{"formula": "Br48LuSb15", "sg": "Cm", "case": "(111) facet", "xc": "r²SCAN+rVV10", "surface energy [J m⁻²]": 0.17}